DFT results

- Ag1 In2 Zn1 [#166], under biaxial strain of -1.2% in the (0001) plane: r²SCAN out-of-plane strain ε_⊥ for the (0001) orientation 0.979 %
- Ge4 Ir1 Ni4 Pd1 Si2 [#107]: optB88-vdW calculated band gap E_g 0.0 eV
- Ge1 Pt4 Si2 Sn1 Zr4 [#6], -2.4% strain applied along the [001] axis: HSE06 volume 19 Å3/atom
- indium(II) selenide, two-dimensional (2D) nanosheet, uniaxial strain of -0.8% parallel to the shortest primitive vector: PBEsol+D3(BJ) m_e* 0.18 m0
- C1 Ge2 Si11 [#44]: HSE06 calculated lowest direct band-gap energy E_dir 0.417 eV
- C1 La2 Pb2 Ru2 [#12], at 1 GPa: PBEsol volume 22 Å3/atom
- S3 Sc2 Y1 [#164], -3% strain applied along the [11-20] axis: r²SCAN ⟨ε_⊥⟩ 1.011 %
- Ca2Si3O8 [C2/m], +1% biaxial strain in the (001) plane, other dimensions held: B3PW91 calculated band gap E_g 6.5 eV
- Ca1 In2 Rh1 [#63]: SevenNet-l3i5 (machine-learned potential) K_0 66 GPa
- Cr1 N4 Nb1 Ti2 [#12]: r²SCAN net spin moment 0.3 μB/atom
- Hf1 Te1 [#129], under biaxial strain of +3.6% in the (001) plane, other dimensions fixed: HISS calculated band gap E_g 0.0 eV
- Fe1 P1 Pd1 [#129]: rVV10 softest optical mode frequency at q = 0 (negative if unstable) 57.87 cm^-1
- Ge2 S3 Te1 [#156], same cell size and shape as Sn2S3Te: r2SCAN+rVV10 DOS within ~0.2 eV of E_F 0.291 states/eV per atom
- Cd2 O5 U1 [#15], under biaxial strain of +3% in the (001) plane: HISS+SOC calculated lowest direct band-gap energy E_dir 4.417 eV, m_h* (harmonic average over directions) 2.324 m0
- Rb4IrO4 [C2/m]: r²SCAN (remark: doubtful) m_h* (harmonic average over directions) 7.679 m0
- Co3 Ge2 S2 [#166]: LDA DOS within ~0.2 eV of E_F 0.615 states/eV per atom, electron spin polarization in an energy window around E_F 13.85 %, largest single-site spin moment (m_max) 0.157 μ_B